* BiSbOS2 [P4/nmm]: r²SCAN+rVV10 layer thickness between outermost nuclei 10.45 Å, layer strain when freed 0.0 %, layer spacing in the crystal 13.70 Å, shortest contact between layers 3.41 Å
* Ba2Sn3O8 [#12], Al-on-Sn substitution (AlSn), 2a (0, 0, 0): r²SCAN with HSE06 band edges transition level above valence band (0/-1) 1.80 eV, transition level below conduction band (0/-1) 2.06 eV
* K2Mg(CO3)2·4H2O [P21/c], (100) surface, ending in H over O: r²SCAN+rVV10 filled surface states above valence top 0.22 eV, tensile surface stress averaged over directions 0.0 N/m
* Ca4LaO(BO3)3 [#8], F-on-O substitution (FO), Wyckoff position 2a at (0.17, 0, 0.08), chemical potentials most favourable to the defect: r²SCAN with HSE06 band edges formation energy with Fermi level in mid gap -0.19 eV
* alpha-Al2O3 [R-3c], Ge on Al's site next to La on Al's site: r2SCAN lowest energy found relative to the nearest pair (charge +1, 3.85 Å apart) 0.50 eV
* YOF [R-3m], P migration by the interstitial mechanism, rhombohedral, charge -1: HSE06 migration barrier (in all three dimensions) 1.10 eV
* CaIn2P2 [P63/mmc], Ca vacancy, in the growth that favours it most: r²SCAN with HSE06 band edges (remark: further charges may be stable) formation energy with Fermi level at valence band top (charge -2) 1.47 eV
* CoSbS3 [Pnma], interstitial Co, in the growth that favours it most: r²SCAN with HSE06 band edges (remark: further charges may be stable) formation energy with Fermi level at valence band top (charge +3) 0.86 eV, formation energy with Fermi level at valence band top (charge +2) 0.47 eV, formation energy with Fermi level at valence band top (charge +1) 0.80 eV
* HgMo6S8(11-20) surface [#148], terminated by S over MoS: r2SCAN tensile surface stress averaged over directions 0.4 N/m
* beta-Ga2O3 [#12], C-N pair (CO–NO): PBE0 metastable transition level above valence band (+3/+2) 2.79 eV, metastable transition level above valence band (+2/+1) 2.80 eV
* Cu3Al [Pmmn], dilute Ag solute: r2SCAN (remark: it replaces Cu; with a chemical potential of -0.07 eV for the replaced atom) heat of solution from its element 0.58 eV
* 3C-SiC [F-43m], P on Si's site next to interstitial H: HSE06 binding energy (positive if they attract) (Fermi level at the valence band's top) -0.37 eV, binding energy (positive if they attract) (Fermi level at mid-gap) -0.37 eV, binding energy (positive if they attract) (Fermi level at the conduction band's bottom) 0.41 eV, binding energy (positive if they attract) (between neutral defects) 1.38 eV
* 2H-MoSe2, Ta-on-Mo substitution (TaMo), in the growth limit that most favours this defect: r²SCAN+rVV10 with HSE06 band edges (remark: The perfect crystal gains by a distortion that a defect or a carrier set off in another calculation, so it is probably unstable at 0 K, and these numbers are for the undistorted form) formation energy with Fermi level at valence band top (charge 0) 0.40 eV, formation energy with Fermi level at valence band top (charge -1) 0.49 eV
* In7Te10 [R32], (10-11) surface, ending in InTe0.5 (out of In2Te2) over InTe2, In, Te, In, 2 Te, In, In, Te, Te, Te, Te, Te, In, In, 2 Te, In, Te, In, InTe2, In2Te2 and Te, from the bulk band edges: HSE06 electron affinity 3.70 eV
* Cs2LiScCl6 [#166], Sc antisite on the Li site (ScLi): r²SCAN+rVV10 with HSE06 band edges (remark: further charges may be stable) emission width at 300 K (hole capture at charge +1) 0.59 eV
* Mg3BN3 [#194], Al-on-Mg substitution (AlMg), Wyckoff 2b, (x, y, z) = (0, 0, 0.25): r²SCAN with HSE06 band edges transition level below conduction band (+1/0) 0.07 eV
* Ca2Al2Hf2O9 [#60], Mg-on-Al substitution (MgAl): r²SCAN with HSE06 band edges emission width at 300 K (electron capture at charge 0) 0.76 eV
* WO(P2O7) [C2/m], Sb on W's site: r²SCAN+rVV10 with HSE06 band edges transition level above valence band (0/-1) 2.40 eV, transition level below conduction band (0/-1) 1.19 eV
* K2GeAs2 [#72], C-on-As substitution (CAs): r²SCAN+rVV10 with HSE06 band edges unpaired electrons (charge 0) 1, unpaired electrons (charge -1) 0.00
* ZrTiO4 [#13], self-localized electron: r2SCAN trapping energy 0.45 eV, level below conduction band 1.20 eV, distortion energy 0.75 eV, hopping barrier 0.17 eV
* anatase (TiO2), interstitial Cu atom (Cu(i)): HSE06 (remark: further charges may be stable) transition level above valence band (+3/+2) 1.19 eV, transition level below conduction band (+3/+2) 2.47 eV, transition level above valence band (+2/+1) 3.08 eV, transition level below conduction band (+2/+1) 0.59 eV
* K4Ru(NO2)6 [R-3], (10-14) surface, ending in O over O, K (out of KN), N (out of KN), O and K, from the bulk band edges: HSE06 electron affinity 2.60 eV
* Li8N2Se [I41md], interstitial H: DD-RSH-CAM transition level above valence band (+1/-1) 2.95 eV, transition level below conduction band (+1/-1) 0.78 eV
* HgZnTe2 [#122]: r²SCAN+rVV10 energy of formation -0.34 eV/atom
* NdSeF(111) surface [#129], terminated by Nd over Se, from the bulk band edges: HSE06 (remark: 4f levels left out) electron affinity 3.00 eV
* Na(CH4ON2)Cl·H2O [C2], (20-1) surface, ending in H over O, H and H, from the bulk band edges: HSE06 electron affinity 1.38 eV
* Ti6Co16Si7 [Fm-3m], (110) surface, ending in 2 Co over 2 Ti: r2SCAN work function 4.51 eV
* double perovskite La2ZnTiO6, La vacancy (VLa): r²SCAN with HSE06 band edges (remark: further charges may be stable) zero phonon line (electron capture at charge +1) 3.61 eV, relaxation energy (electron capture at charge +1) 3.25 eV
* Hf2TiS6 [C2/m], Nb on Hf's site: r²SCAN+rVV10 with HSE06 band edges emission width at 300 K (hole capture at charge 0) 0.33 eV
* orthorhombic LaRhO3, Zr-on-La substitution (ZrLa), in the growth limit that most favours this defect: r²SCAN with HSE06 band edges (remark: further charges may be stable) formation energy with Fermi level in mid gap 0.94 eV
* ZrxW1−xS2 (x = 0.619) [#164], chemically disordered alloy: r²SCAN+rVV10 volume 21.1 Å³/atom
* Ni2Si [#62], tin dissolved at low concentration: r2SCAN (remark: it replaces Si; with a chemical potential of -1.27 eV for the replaced atom) heat of solution from its element 0.64 eV